Simulation summary

We ran GGA-PBE on antiperovskite GaMn3C and found that its ΔE_f is -0.16 eV atom⁻¹.
When ordered Mg0.5Zn0.5Te (P3m1) is calculated with r²SCAN (remark: doubtful: it includes the strain energy of another functional's geometry), the ΔE_f is -0.80 eV atom⁻¹.